Simulation summary

- Sc6MoAs2 (No. 189): r2SCAN electric field gradient Vzz at Mo 11.7 ×10²¹ V/m², molybdenum electric field gradient (EFG) asymmetry parameter 0.00, magnitude of the Mo quadrupole coupling constant 6.21 MHz, highest-frequency Mo NQR line 1.86 MHz, electric field gradient Vzz at As 1.10 ×10²¹ V/m², arsenic electric field gradient (EFG) asymmetry parameter 0.00
- TaWO4 (No. 65): r2SCAN+U magnitude of ms(W) with SOC 1.43 μB
- K8HI4Cl3 (No. 166): r2SCAN+rVV10 avg. Bader charge (K) 0.83 e, avg. Bader charge (H) -0.80 e, avg. Bader charge (I) -0.81 e, avg. Bader charge (Cl) -0.86 e
- TaNi9Al2 (No. 123): r2SCAN net magnetic moment μ 0.1 μB per atom
- kappa-phase Hf9Mo4Si: r2SCAN avg. Bader charge (Hf) 0.86 e, avg. Bader charge (Mo) -1.36 e, avg. Bader charge (Si) -2.27 e
- SrCa2Ag3 (No. 123): r2SCAN calculated electronic band gap 0.0 eV
- Cu2NiF9 (C2): r2SCAN+U calculated smallest direct band-gap energy Eg,dir 1.51 eV
- ordered Mg0.625Zn0.375 (No. 12): r2SCAN interband imaginary permittivity ε″ at 3 eV 3.8, interband imaginary permittivity ε″ at 5 eV 0.98
- Ta15Ru (No. 221), 99Ru Mössbauer spectroscopy: r2SCAN δIS (Ru, rel. to Ru metal) -0.01 mm/s, Ru Mössbauer quadrupole coupling constant e²qQ 0.00 mm/s
- LaZnInSe3 (No. 62): r2SCAN+rVV10 atomic volume 26 A^3/atom
- LaCoZn3 (No. 11): r2SCAN distance between the nearest cobalt and zinc atoms 2.45 Å, distance between the nearest lanthanum and cobalt atoms 3.10 Å
- Ra2SrCl6 (Immm): r2SCAN+rVV10 b-axis hole effective mass 1.4 m0, effective hole mass parallel to a 3.1 m0, effective hole mass along the crystallographic c axis 3.5 m0
- BaAg2GeTe3S (No. 1): r2SCAN+rVV10 density-of-states mass of conduction electrons 0.50 m0, effective density of states at the conduction band edge at 300 K 8.9e+18 cm^-3, splitting between the lowest and second-lowest conduction bands 2.05 eV, effective mass of a hole (m*h) 0.55 m0, valence band DOS mass 0.77 m0, Nv at 300 K 1.7e+19 cm^-3
- FrGaSe2 (No. 15): r2SCAN+rVV10 average electron effective mass 0.62 m0
- K3BiSc2Se6 (No. 12): r2SCAN+rVV10 shifted to the HSE06 gap RI (λ = 589 nm, ⊥ ab plane) 2.52, index of refraction along b at a wavelength of 589 nm 2.85, refractive index for 589 nm light polarised parallel to the a-axis 2.85
- NaSrBO3 (sodium strontium orthoborate) (No. 14): r2SCAN 44 component of the elastic stiffness tensor in Voigt notation 26.8 GPa, 55 component of the elastic stiffness tensor in Voigt notation 38.0 GPa, 66 component of the elastic stiffness tensor in Voigt notation 60.5 GPa, 15 component of the elastic stiffness tensor in Voigt notation -22.1 GPa, 25 component of the elastic stiffness tensor in Voigt notation 13.4 GPa, 35 component of the elastic stiffness tensor in Voigt notation -7.8 GPa